According to r2SCAN+rVV10, rhombohedral ordered Mg0.4Cd0.6S [R3m, rhombohedral] (metal: Mg) has a reduction limit against Mg of 0.91 V, a capacity for Mg of the first step of reduction of 294 mAh/g, an oxidation limit against Mg of 1.69 V and a capacity for Mg of the first step of oxidation of 98 mAh/g.